{"compound": "scheelite-type hafnium germanate", "method": "r²SCAN", "polycrystalline shear modulus in the Voigt-Reuss-Hill approximation [GPa]": 104.6, "E_VRH [GPa]": 273.7, "C11 [GPa]": 443.2, "C12 [GPa]": 183.0, "C13 [GPa]": 144.4}